Computed values

| formula | space group | case | theory | result |
|---|---|---|---|---|
| IrScO4 | #13 | neutral vacant O site (Va_O) | r2SCAN | net moment change per monovacancy (ΔM_vac) 0.65 μB |
| Ca2Al2O5 | Ima2 | - | evGW0 | calculated bandgap energy 6.70 eV |